When the etch step F2(g) → F (on a further H) + F (on the site's own Si), with the surface's Si-Si (the named bond) and Si-H parted, which frees HF (the first reaction of F2 near the Si-Si back bond of (*Si)(*SiH)2SiF) on Si(110) surface with each topmost Si atom bonded to one H atom (1.25 nm² supercell) is calculated with r2SCAN+rVV10 (remark: its k-points omit Γ, so the gap may be too wide), the E_HOMO (slab, before reaction, vs. vacuum) is -5.45 eV and the E_LUMO (slab, before reaction, vs. vacuum) is -3.37 eV.
When the etch step (*O)Si(OH)3 + H2O(g) → *OH + Si(OH)4(g) (H2O breaking the last Si-O back bond; once the site has reacted with 2 H2O) on amorphous SiO2 with a surface OH density of 4.1 nm⁻² (reaction site: Si, initial bonds to O: 1.61, 1.61, 1.63 and 1.65 Å, bond broken: 1.63 Å, cell area: 1.45 nm²) is calculated with r2SCAN+rVV10 (remark: one patch of a glass that a learned potential made; one site of one small amorphous model; the surface is metastable, as it has a lower form), the E_HOMO (slab, before reaction, vs. vacuum) is -8.03 eV, the E_LUMO (slab, before reaction, vs. vacuum) is -1.81 eV, the highest occupied orbital energy ε_HOMO of the slab relative to E_vac (post-step, any volatile product removed) is -8.14 eV and the vacuum-referenced energy of the slab's lowest unoccupied state after reaction and desorption of any volatile product is -1.99 eV.